Simulation summary

## underdense amorphous InGaZnO₄ of density 5.53 g/cm³, In atom (bonded to 5 O; 3.66 Å from the defect) at interstitial H (charge -1; as a hydroxyl; nearest metals In at 2.6 Å, Ga at 2.6 Å, Ga at 3.1 Å, In at 3.3 Å and Ga at 3.4 Å)
DFT (r2SCAN) results
remark: such values missed their lab check, which had only other elements; a learned potential made the glass; metals trap two of the electrons, and in HSE06 such forms are almost never as stable as charge +1
C_Q(¹¹⁵In): -202 MHz
quadrupolar asymmetry: 0.57